Simulation summary

Crystal & Symmetry & System & Theory & Estimated relative weight of Cu states in the Fermi-level PDOS [%] & Estimated relative weight of Al states in the Fermi-level PDOS [%] & Estimated relative weight of Sn states in the Fermi-level PDOS [%] \\
\hline
CuAl₂ & I4/mcm, #140 & random distribution of Sn on the Al sublattice, 6.2 per 100 lattice sites, or 9% of the Al sites & r2SCAN on PBEsol geometries & 50 & 38 & 12 \\